formula & symmetry & case & method & C$_{Q}$(⁶⁹Ga) [MHz] & net unpaired spin inside the atomic Voronoi polyhedron [electrons] \\
\hline
wurtzite GaN & P63mc & Ca on Ga's site next to Mn on Ga's site, charge -1, spin 2, about Cs symmetry, nucleus: Ga with 4 N at 1.94 to 1.95 Å, 3.14 Å from the atom with the most spin, mean of 2 alike & PBEsol on HSE06 geometries & -3.84 & 0.012 \\